First-principles data

[rev-vdW-DF2] lone tin atom on a free-standing one-layer 1H-NbS2 membrane with one missing S atom in the top face, where it lands from above, in a periodic sheet of 47 atoms: Φ (atom side) = 5.83 eV
[rev-vdW-DF2] adlayer of IrCp on Ir(111), 1.61 nm² cell (remark: a forced packing, past saturation): Φ(θ = 5.6 nm⁻²) = 4.33 eV, mean atoms-in-molecules (Bader) net charge per adsorbate at 5.6 per square nanometre = -0.02 e
[RPBE on rescaled r2SCAN geometries] cobalt disilicide (Fm-3m, No. 225), free-standing 0.61 nm thick (111) film, 6 atomic layers, both faces Si-terminated and cut 0.77 Å above the next Co layer, with 8.2 H atoms/nm² adsorbed in an ordered layer on the top face (remark: this method missed its lab check on elements' work functions): mean work function φ (upper and lower surfaces) = 4.59 eV
[rev-vdW-DF2] an adlayer of SiCl on Si-terminated MnP-type RhSi(011) (axes b < a < c), 1.58 nm² cell (remark: at best metastable in rev-vdW-DF2): Φ(θ = 11.4 nm⁻²) = 5.72 eV, mean atoms-in-molecules (Bader) net charge per adsorbate at 11.4 per square nanometre = 0.17 e